CaMg3Pd (Pnma) was studied in r2SCAN, where its ρ × λ (worst axis) equals 20.0 ×10⁻¹⁶ Ω m².
Within r2SCAN+rVV10, monoclinic NbS5V (P21/m) is found to have a C46 of -13.6 GPa.